Relaxed structures from a DFT study of these cases:
- an As vacancy with added H near the interface of Al2O3 on In-terminated InAs(001)
- an As vacancy near the interface of Al2O3 on In-terminated InAs(001)

They can include metastable forms and reference structures, such as a clean host or a free molecule. Learned potentials proposed many of the starting structures, and made any amorphous part.

A periodic cell (Al62As39H3In48O104, charge -4), relaxed in r2SCAN:
256
Lattice="12.2171 0 0 0 12.2171 0 -0.1269 -0.2775 28.9809" pbc="T T T"
In 3.322 5.442 0.03
In 2.664 0.278 0.323
In 6.338 8.76 0.535
In 11.984 9.055 0.546
In 8.975 6.153 0.608
In 6.189 3.053 0.676
In 9.317 11.814 0.68
As 1.391 4.214 1.431
As 4.446 7.357 1.645
As 1.482 10.638 1.796
As 10.756 1.395 1.901
As 4.428 1.518 1.876
As 7.419 10.639 1.992
As 10.654 7.451 2.115
As 7.565 4.633 2.188
In 3.011 9.014 3.239
In 2.86 3.041 3.33
In 0.106 5.824 3.286
In 9.177 2.955 3.416
In 9.056 9.081 3.439
In 5.916 -0.021 3.472
In 5.897 6.107 3.518
In 0.015 12.108 3.457
As 1.487 7.514 4.823
As 7.568 1.455 4.903
As 4.386 4.501 4.939
As 10.697 4.492 4.93
As 4.444 10.552 4.9
As 10.619 10.61 4.928
As 1.473 1.477 4.955
As 7.507 7.605 4.973
In 6.013 2.985 6.4
In 9.102 6.051 6.42
In 12.144 9.018 6.395
In 12.135 2.956 6.5
In 2.944 6.076 6.484
In 6.026 9.137 6.503
In 2.968 12.123 6.462
In 9.076 12.135 6.457
As 4.539 1.436 7.939
As 7.524 4.537 7.912
As 1.406 10.586 7.937
As 10.582 1.441 7.989
As 1.422 4.533 7.99
As 4.529 7.558 7.991
As 10.562 7.611 7.987
As 7.56 10.642 8.027
In 3.033 3.011 9.428
In 9.021 3.006 9.459
In 6.035 6.015 9.545
In 12.051 6.035 9.487
In 3.009 9.127 9.461
In 12.082 12.084 9.515
In 6.042 -0.041 9.559
In 9.088 9.159 9.621
As 1.508 1.45 10.856
As 1.445 7.569 10.882
As 7.527 1.543 11.046
As 10.54 4.495 11.012
As 4.486 10.644 11.041
As 4.488 4.48 11.062
As 7.559 7.528 11.077
As 10.503 10.782 11.179
In 12.092 2.834 12.364
In 0.014 9.175 12.39
In 2.912 -0.013 12.531
In 2.838 5.996 12.47
In 5.968 9.043 12.565
In 6.032 3.007 12.676
In 9.04 5.966 12.657
In 9.159 0.412 12.845
H 10.991 1.526 12.931
As 10.851 7.49 13.825
As 7.546 10.691 13.89
As 1.356 4.338 13.975
As 4.221 7.607 14.004
As 1.174 10.899 13.997
As 4.506 1.331 14.171
As 7.542 4.473 14.317
In 9.267 9.162 15.118
In 8.825 2.09 15.226
In 2.764 9.468 15.404
In 3.185 3.178 15.456
In -0.022 5.95 15.508
In 5.728 6.005 15.519
H 8.277 7.733 15.656
In 5.913 11.735 15.721
In 11.471 11.976 15.917
O 7.082 1.236 16.064
O 11.019 9.749 16.242
O 4.606 10.067 16.216
O 4.021 4.924 16.394
O 10.927 5.189 16.835
O 6.321 7.579 16.819
O 1.424 6.622 16.975
O 8.175 9.848 17.225
O 1.198 0.072 17.258
O 2.441 2.618 17.35
O 8.953 2.554 17.319
Al 5.028 8.682 17.254
Al 3.047 5.94 17.476
O 3.75 7.544 17.487
Al 7.878 8.105 17.509
O 1.791 9.592 17.457
O 9.654 7.737 17.662
Al 7.223 1.271 17.805
O 8.133 5.285 17.78
Al 9.745 5.97 17.751
Al 10.773 9.112 17.826
Al 0.993 1.665 17.933
O 11.531 1.883 17.881
O 5.988 0.007 18.028
Al 1.432 8.012 18.091
Al 8.246 3.702 18.438
Al 1.835 11.121 18.364
O 8.655 0.413 18.47
Al 8.649 10.902 18.512
O 5.611 9.553 18.642
Al 9.992 1.719 18.66
O 6.751 2.743 18.724
O 10.414 10.59 18.777
O 12.031 8.378 18.858
Al 2.982 3.136 18.968
O 2.642 4.879 18.953
Al 5.051 11.173 19.027
O 3.376 11.425 19.011
O 7.476 7.694 19.245
O 5.522 5.078 19.439
O 9.975 5.849 19.492
O 2.222 7.405 19.524
O 1.659 2.113 19.612
O 9.238 3.025 19.791
Al 6.363 6.473 19.884
O 8.025 10.17 19.949
O 0.759 11.471 19.882
Al 5.845 3.503 20.04
O 4.27 2.615 20.09
Al 11.174 11.461 20.119
Al 6.551 9.107 20.179
O 10.597 0.883 20.283
O 0.184 6.087 20.349
Al 1.93 5.725 20.412
O 5.264 7.771 20.432
O 11.556 3.327 20.526
Al 11.086 4.958 20.495
Al 11.669 7.76 20.509
Al 3.548 7.88 20.551
O 5.55 10.753 20.796
Al 9.087 6.561 20.876
Al 0.876 2.776 21.032
O 9.91 8.11 20.951
O 7.466 6.057 21.239
Al 10.102 2.344 21.326
O 3.008 9.394 21.271
Al 1.54 -0.096 21.386
Al 8.929 9.686 21.413
O 3.137 6.453 21.516
O 10.604 10.494 21.504
O 3.295 0.069 21.645
Al 4.235 1.624 21.639
O 6.724 3.551 21.577
O 1.741 4.216 21.56
O 5.931 1.057 21.669
O 10.109 5.439 21.876
O 0.298 8.232 21.936
O 7.368 8.764 21.936
Al 4.091 10.635 21.956
O 0.829 1.366 22.083
Al 6.603 11.698 22.226
O 8.774 1.631 22.308
O 8.281 11.124 22.345
Al 1.652 9.292 22.475
O 0.858 10.899 22.456
Al 7.09 2.144 22.61
Al 7.104 5.109 22.705
O 3.834 2.686 22.929
O 10.96 2.937 22.954
O 5.309 5.131 23.009
Al 4.068 6.376 22.969
Al 11.426 10.73 23.067
O 4.844 7.884 23.236
O 5.382 10.912 23.195
Al 1.54 4.566 23.335
Al 8.991 0.165 23.433
O 0.153 5.582 23.412
Al 6.56 8.125 23.389
O 10.858 0.179 23.475
O 8.459 4.283 23.519
Al 12.077 1.669 23.622
Al 10.475 4.899 23.578
O 3.032 10.386 23.616
O 7.182 0.558 23.787
Al 0.021 7.401 23.773
O 1.8 8.202 23.814
Al 4.799 3.701 23.925
O 7.269 6.589 23.957
O 2.874 5.552 24.051
O 11.493 9.336 24.14
O 6.34 2.811 24.179
O 1.107 3.112 24.225
O 10.477 6.693 24.267
Al 4.283 11.293 24.466
O 6.601 9.059 24.965
Al 2.677 9.153 25.041
O 8.951 11.324 24.954
O 4.501 0.672 25.051
Al 8.368 3.605 25.132
O 0.645 0.877 25.178
Al 6.512 1.263 25.33
O 10.092 4.138 25.334
Al 7.506 10.452 25.529
O 4.52 4.482 25.556
Al 3.45 5.941 25.736
Al 7.326 6.37 25.748
O 0.38 7.502 25.657
Al 1.342 2.434 25.829
O 3.559 7.749 25.786
O 4.233 10.137 25.797
O 8.203 1.989 25.895
Al 11.985 9.247 25.867
Al 10.45 6.87 25.999
O 1.435 10.121 25.957
O 7.277 4.598 26.155
Al 5.209 8.424 26.158
O 6.463 11.715 26.217
Al 0.692 11.749 26.349
O 11.388 10.905 26.368
O 5.816 6.824 26.474
O 8.749 7.067 26.483
Al 4.128 1.363 26.636
Al 9.711 11.155 26.569
O 5.667 2.217 26.698
O 2.789 2.353 26.702
Al 5.693 4.005 26.774
Al 10.944 4.02 26.855
O 10.719 8.423 26.874
O 8.433 9.94 26.924
O 0.226 3.134 26.956
O 2.312 5.651 27.054
O 11.42 5.71 27.052
Al 0.777 6.602 27.148
Al 5.138 10.954 27.136
Al 8.755 1.794 27.617
O 9.483 0.194 27.719
Al 9.124 8.553 27.748
O 5.547 9.364 27.716
O 4.086 -0.041 27.761
O 0.984 0.319 27.902
O 10.114 2.877 27.909
H 9.168 5.034 28.142
O 5.067 4.266 28.395
O 0.953 7.635 28.491
O 7.557 1.698 28.837
In 12.054 2.04 28.794
O 8.04 7.738 28.923
O 10.062 9.746 28.925

A periodic cell (Al62As39H3In48O104, charge -3, net moment 1 μB), relaxed in r2SCAN:
256
Lattice="12.2171 0 0 0 12.2171 0 -0.1269 -0.2775 28.9809" pbc="T T T"
In 3.305 5.412 0.016
In 2.674 0.157 0.332
In 6.297 8.751 0.496
In 11.933 9.005 0.54
In 6.159 2.969 0.623
In 8.937 6.134 0.583
In 9.249 11.808 0.635
As 1.365 4.197 1.432
As 4.425 7.317 1.624
As 1.432 10.572 1.8
As 10.721 1.339 1.885
As 4.382 1.478 1.862
As 7.388 10.601 1.974
As 7.532 4.571 2.127
As 10.601 7.413 2.116
In 2.965 8.939 3.227
In 2.813 2.992 3.335
In 0.041 5.78 3.281
In 9.117 2.888 3.386
In 9.006 9.037 3.446
In 5.867 6.037 3.486
In 5.866 12.137 3.453
In 12.196 12.059 3.461
As 1.452 7.436 4.821
As 7.501 1.402 4.898
As 4.349 4.448 4.928
As 10.666 4.381 4.894
As 4.401 10.48 4.87
As 10.575 10.558 4.926
As 1.436 1.417 4.954
As 7.465 7.529 4.954
In 5.919 2.905 6.433
In 9.042 5.917 6.36
In 12.094 8.95 6.399
In 2.931 12.042 6.442
In 12.092 2.879 6.519
In 2.888 5.982 6.509
In 5.959 9.047 6.481
In 9.021 12.079 6.458
As 7.474 4.442 7.905
As 10.549 7.41 7.911
As 1.376 10.528 7.925
As 4.396 1.387 7.981
As 10.533 1.369 8.001
As 1.377 4.431 8.027
As 4.473 7.484 7.993
As 7.474 10.574 7.992
In 8.983 8.916 9.426
In 8.981 2.941 9.487
In 5.963 5.907 9.541
In 2.95 9.056 9.47
In 5.931 12.109 9.531
In 12.121 12.082 9.529
In 2.832 2.86 9.602
In 11.993 5.888 9.562
As 1.435 7.454 10.888
As 10.572 10.413 10.857
As 7.446 1.444 11.019
As 7.465 7.465 11.043
As 4.46 4.35 11.078
As 10.461 4.374 11.106
As 4.378 10.628 11.054
As 1.162 1.522 11.165
In 9.061 12.013 12.299
In 0.004 9.035 12.415
In 2.821 0.02 12.545
In 2.842 5.908 12.497
In 5.901 9.011 12.532
In 8.957 5.924 12.648
In 6.037 2.935 12.742
H 10.408 0.88 12.845
In 11.44 2.69 13.034
As 10.834 7.386 13.85
As 7.556 10.575 13.882
As 1.311 4.292 13.974
As 4.214 7.57 14
As 1.142 10.828 14.001
As 4.469 1.333 14.215
As 7.545 4.414 14.357
In 9.336 9.121 15.12
In 9.353 2.228 15.345
In 2.813 9.47 15.419
In 3.174 3.255 15.471
In 5.766 6.016 15.541
In 0.042 5.911 15.575
H 8.351 7.714 15.712
In 6.022 11.848 15.658
O 7.472 1.2 15.893
In 11.496 11.939 15.882
O 4.68 10.114 16.137
O 11.069 9.777 16.247
O 4.05 4.971 16.431
O 6.371 7.634 16.779
O 11.011 5.223 16.97
O 1.473 6.702 16.99
O 1.161 0.111 17.231
Al 5.092 8.753 17.215
O 8.264 9.886 17.201
O 8.993 2.626 17.398
O 2.423 2.66 17.351
Al 3.094 6.016 17.505
O 3.81 7.62 17.488
Al 7.931 8.141 17.493
O 1.841 9.654 17.474
Al 7.391 1.376 17.658
O 9.715 7.782 17.709
O 8.189 5.35 17.826
Al 9.804 6.023 17.841
Al 10.816 9.164 17.847
O 6.08 0.124 17.853
Al 0.982 1.709 17.929
O 11.522 1.927 17.872
Al 1.46 8.081 18.113
Al 1.889 11.201 18.342
O 8.715 0.466 18.48
Al 8.276 3.775 18.507
Al 8.711 10.956 18.492
O 6.776 2.796 18.644
O 5.68 9.66 18.582
Al 10.024 1.77 18.733
O 10.48 10.662 18.765
O 12.07 8.444 18.892
Al 5.142 11.305 18.91
O 3.458 11.554 18.912
Al 2.966 3.19 18.959
O 2.647 4.936 18.965
O 7.485 7.77 19.212
O 5.543 5.157 19.382
O 2.259 7.453 19.53
O 1.647 2.163 19.614
O 9.979 5.896 19.594
O 9.255 3.073 19.856
Al 5.836 3.554 19.943
Al 6.396 6.541 19.854
O 8.095 10.212 19.926
O 0.82 11.551 19.866
O 4.273 2.668 20.049
Al 6.592 9.19 20.13
Al 11.229 11.516 20.124
O 10.663 0.942 20.315
Al 1.955 5.789 20.432
O 0.197 6.156 20.419
O 5.301 7.858 20.415
O 11.574 3.383 20.588
Al 11.109 5.014 20.569
Al 11.711 7.842 20.551
Al 3.586 7.942 20.551
O 5.622 10.894 20.705
Al 9.122 6.596 20.999
O 9.952 8.141 21.029
Al 0.909 2.838 21.051
O 7.476 6.098 21.231
O 3.074 9.482 21.243
Al 1.567 -0.003 21.38
Al 10.132 2.392 21.374
Al 8.956 9.741 21.414
O 6.659 3.61 21.493
O 3.179 6.52 21.529
O 10.636 10.547 21.501
O 3.323 0.166 21.601
Al 4.267 1.737 21.641
O 1.769 4.282 21.564
O 5.952 1.179 21.744
Al 4.162 10.769 21.81
O 7.409 8.798 21.91
O 10.107 5.412 21.991
O 0.367 8.331 21.951
O 0.86 1.442 22.117
O 8.809 1.639 22.301
O 8.298 11.164 22.343
Al 6.646 11.835 22.257
O 0.881 10.983 22.425
Al 1.74 9.403 22.493
Al 7.045 5.093 22.644
Al 7.169 2.34 22.681
O 3.697 2.797 22.886
O 11.015 3.014 23.037
Al 4.095 6.425 22.992
O 5.298 5.143 23.053
Al 11.469 10.782 23.063
O 5.373 10.983 23.125
O 4.912 7.897 23.304
Al 9.023 0.196 23.432
Al 1.683 4.572 23.362
O 0.301 5.628 23.442
Al 6.636 8.12 23.353
O 10.897 0.23 23.493
O 8.12 3.937 23.469
Al 10.788 4.963 23.611
O 2.991 10.437 23.609
Al -0.098 1.706 23.665
O 7.239 0.578 23.823
Al 0.14 7.491 23.795
O 1.872 8.245 23.79
Al 4.709 3.714 23.944
O 7.358 6.551 23.894
O 2.957 5.605 24.105
O 6.11 2.694 24.213
O 11.566 9.412 24.164
O 1.157 3.167 24.293
O 10.615 6.753 24.259
Al 4.262 11.317 24.403
O 6.67 9.047 24.935
O 9.003 11.316 24.939
O 4.448 0.659 25.086
Al 2.66 9.205 25.067
O 0.646 0.929 25.247
Al 8.37 3.613 25.152
Al 6.46 1.254 25.319
O 10.052 4.261 25.277
Al 7.535 10.47 25.496
O 4.465 4.4 25.605
Al 7.28 6.344 25.683
O 0.496 7.611 25.683
O 4.283 10.147 25.721
Al 3.628 6.016 25.798
O 3.504 7.828 25.841
O 8.171 2.015 25.909
Al 1.359 2.48 25.896
Al 12.009 9.29 25.899
Al 10.414 6.892 25.976
Al 5.19 8.452 26.031
O 1.465 10.199 26.01
O 7.247 4.592 26.155
O 5.655 6.751 26.234
O 6.474 11.712 26.199
O 8.697 7.075 26.417
O 11.411 10.921 26.448
Al 0.697 11.801 26.418
Al 9.727 11.166 26.557
Al 4.103 1.32 26.681
O 5.659 2.147 26.788
O 2.763 2.309 26.831
Al 5.672 3.93 26.768
Al 10.918 4.075 26.829
O 10.696 8.429 26.847
O 8.433 9.97 26.923
O 0.194 3.171 26.986
O 11.459 5.748 26.967
O 2.391 5.691 27.068
Al 0.837 6.633 27.122
Al 5.154 10.922 27.091
Al 8.732 1.786 27.609
O 5.566 9.312 27.637
O 9.51 0.211 27.703
Al 9.094 8.561 27.73
O 4.07 -0.122 27.767
O 10.065 2.918 27.859
O 0.955 0.36 28.001
H 9.249 5.108 28.09
O 5.066 4.251 28.396
O 0.932 7.584 28.535
In 11.973 2.076 28.804
O 7.587 1.612 28.879
O 7.984 7.7 28.861
O 10.011 9.705 28.945

A periodic cell (Al62As39H3In48O104, charge +1, net moment 1 μB), relaxed in r2SCAN:
256
Lattice="12.2171 0 0 0 12.2171 0 -0.1269 -0.2775 28.9809" pbc="T T T"
In 3.295 5.442 0.016
O 10.122 10.045 0.016
In 2.697 0.179 0.321
In 11.933 9.038 0.443
In 8.944 6.129 0.532
In 6.307 8.742 0.505
In 6.171 2.972 0.585
In 9.196 11.868 0.617
As 1.378 4.2 1.43
As 4.431 7.329 1.634
As 1.445 10.58 1.756
As 10.72 1.351 1.897
As 4.403 1.502 1.854
As 10.636 7.418 2.038
As 7.39 10.613 1.985
As 7.541 4.577 2.101
In 0.08 5.823 3.209
In 2.992 8.981 3.184
In 2.856 3.032 3.308
In 9.164 2.961 3.355
In 9.058 9.05 3.358
In 0.017 12.073 3.416
In 5.883 12.166 3.425
In 5.902 6.055 3.459
As 7.553 1.437 4.844
As 1.488 7.467 4.784
As 1.47 1.448 4.914
As 4.395 4.478 4.92
As 10.7 4.473 4.875
As 7.507 7.575 4.909
As 4.423 10.514 4.86
As 10.611 10.572 4.877
In 9.092 6.02 6.33
In 12.152 8.998 6.322
In 12.14 2.942 6.426
In 6.023 2.967 6.356
In 6.019 9.095 6.43
In 2.953 12.085 6.39
In 9.046 12.093 6.37
In 2.951 6.045 6.452
As 4.514 1.405 7.884
As 10.568 1.416 7.896
As 7.548 4.511 7.879
As 10.57 7.568 7.909
As 1.412 10.56 7.901
As 1.412 4.493 7.961
As 4.526 7.548 7.959
As 7.535 10.621 7.976
In 3.005 2.95 9.383
In 9.047 2.955 9.376
In 12.069 6.036 9.427
In 3.019 9.122 9.426
In 12.064 12.087 9.388
In 5.991 -0.074 9.489
In 6.052 6.006 9.472
In 9.072 9.098 9.497
As 1.458 7.563 10.85
As 1.462 1.362 10.894
As 7.471 1.566 10.976
As 4.489 4.45 10.963
As 10.491 4.499 10.978
As 7.571 7.526 11.024
As 4.465 10.653 11.043
As 10.583 10.684 11.056
In 0.188 3.219 12.148
In 2.954 6.047 12.381
In 0.046 9.121 12.4
In 8.849 -0.059 12.454
In 6.009 9.064 12.507
In 2.918 -0.046 12.604
In 5.949 2.998 12.622
In 9.073 6.045 12.638
As 10.864 7.515 13.856
As 4.359 7.572 13.936
H 9.469 1.474 14.005
As 1.478 4.479 14.001
As 7.497 10.646 14.04
As 1.322 10.688 14.077
As 4.455 1.404 14.191
As 7.429 4.57 14.188
In 9.275 9.124 15.198
In 8.622 2.51 15.288
In -0.005 5.996 15.53
In 3.207 3.262 15.551
In 5.687 6.026 15.649
H 8.255 7.697 15.6
In 2.864 9.176 15.584
In 5.801 11.867 15.746
O 7.1 1.314 16.03
In 11.837 11.752 15.968
O 4.701 10.082 16.153
O 11.069 9.757 16.302
O 3.991 5.005 16.511
O 10.932 5.098 16.755
O 6.402 7.553 16.904
O 1.389 6.706 16.995
O 3.797 7.67 17.137
Al 5.165 8.75 17.229
O 1.284 0.035 17.279
O 8.982 2.615 17.318
O 8.335 9.767 17.279
O 2.403 2.604 17.354
O 1.76 9.589 17.525
Al 3.03 6.094 17.613
O 9.734 7.671 17.61
Al 7.957 8.034 17.606
O 11.489 1.656 17.74
O 8.159 5.282 17.739
Al 9.801 5.9 17.731
Al 7.217 1.299 17.793
Al 0.972 1.633 17.949
Al 10.728 9.13 17.896
O 5.971 0.043 17.965
Al 1.31 8.042 18.162
O 8.647 0.424 18.413
Al 1.878 11.1 18.446
Al 8.24 3.725 18.483
Al 8.682 10.917 18.541
O 5.737 9.596 18.619
Al 9.994 1.694 18.658
O 6.738 2.765 18.704
O 10.445 10.641 18.802
Al 2.944 3.122 18.983
O 2.61 4.856 18.968
O 11.993 8.426 18.958
Al 5.112 11.19 19.043
O 3.439 11.401 19.006
O 2.435 7.326 19.31
O 7.568 7.658 19.326
O 5.524 5.101 19.416
O 9.992 5.824 19.476
O 1.6 2.112 19.607
O 9.216 2.983 19.781
Al 6.364 6.476 19.924
O 0.791 11.487 19.915
Al 5.82 3.517 20.039
O 8.051 10.185 19.965
O 4.249 2.617 20.085
Al 6.58 9.128 20.22
Al 11.203 11.478 20.168
O 10.619 0.904 20.273
O 0.226 6.162 20.345
O 11.546 3.369 20.434
Al 1.938 5.673 20.439
O 5.265 7.802 20.36
Al 11.129 5.016 20.529
Al 11.64 7.799 20.61
Al 3.556 7.896 20.558
Al 9.058 6.59 20.828
O 5.565 10.746 20.797
Al 0.819 2.776 21.049
O 9.894 8.134 20.959
Al 10.097 2.365 21.322
O 7.459 6.06 21.265
O 2.977 9.398 21.257
Al 1.55 -0.088 21.444
O 3.09 6.493 21.512
Al 8.934 9.712 21.451
O 10.615 10.508 21.54
O 3.306 0.065 21.647
Al 4.234 1.628 21.648
O 6.71 3.568 21.569
O 1.704 4.21 21.58
O 5.932 1.067 21.654
O 10.123 5.515 21.871
O 7.364 8.784 21.948
O 0.309 8.259 21.998
Al 4.095 10.627 21.955
O 0.839 1.377 22.107
O 8.776 1.66 22.317
Al 6.605 11.725 22.257
O 8.282 11.152 22.353
Al 1.671 9.32 22.541
O 0.852 10.915 22.498
Al 7.083 2.164 22.601
Al 7.089 5.134 22.733
O 3.832 2.693 22.934
O 11.006 2.95 22.881
O 5.281 5.156 22.99
Al 4.037 6.399 22.971
Al 11.425 10.752 23.119
O 4.831 7.912 23.159
O 5.374 10.929 23.198
Al 8.99 0.197 23.441
Al 1.5 4.569 23.361
O 0.13 5.607 23.423
Al 6.543 8.143 23.401
O 10.858 0.208 23.505
O 8.477 4.331 23.516
Al 12.077 1.686 23.644
Al 10.446 4.972 23.59
O 3.03 10.381 23.614
O 7.171 0.584 23.786
Al 0.021 7.424 23.814
Al 4.793 3.724 23.917
O 1.799 8.216 23.875
O 2.844 5.561 24.044
O 7.233 6.606 23.988
O 6.35 2.851 24.178
O 11.494 9.359 24.196
O 1.072 3.128 24.273
O 10.471 6.732 24.306
Al 4.27 11.316 24.466
O 8.948 11.341 24.946
O 6.586 9.073 24.979
O 4.502 0.697 25.063
Al 8.358 3.625 25.122
Al 2.696 9.168 25.088
O 0.65 0.885 25.231
Al 6.5 1.286 25.332
O 10.098 4.125 25.321
O 4.519 4.521 25.548
Al 7.504 10.468 25.533
Al 3.41 5.94 25.725
O 0.359 7.506 25.705
Al 7.347 6.405 25.781
O 3.596 7.739 25.787
O 4.224 10.156 25.799
O 8.188 2.008 25.895
Al 1.324 2.448 25.876
Al 12.004 9.268 25.915
Al 10.479 6.911 26.041
O 1.455 10.136 26.024
O 7.283 4.624 26.161
Al 5.229 8.428 26.193
O 6.465 11.738 26.22
O 11.404 10.916 26.421
Al 0.701 11.773 26.415
O 8.773 7.125 26.501
Al 9.723 11.186 26.544
Al 4.117 1.401 26.64
O 5.875 6.862 26.575
O 5.665 2.253 26.722
O 2.777 2.389 26.744
Al 5.686 4.055 26.772
Al 10.916 4.028 26.859
O 8.449 9.975 26.929
O 0.187 3.112 27.017
O 10.762 8.441 26.988
O 2.298 5.634 27.06
O 11.407 5.706 27.082
Al 5.133 10.982 27.125
Al 0.768 6.584 27.182
Al 8.738 1.794 27.6
O 9.547 0.234 27.696
O 5.533 9.402 27.731
O 4.067 -0.02 27.754
Al 9.107 8.584 27.776
O 10.059 2.915 27.938
O 0.97 0.356 27.994
H 9.08 5.036 28.048
O 5.034 4.265 28.402
O 0.985 7.57 28.556
In 11.936 2.032 28.8
O 7.57 1.558 28.852
O 8.024 7.745 28.945
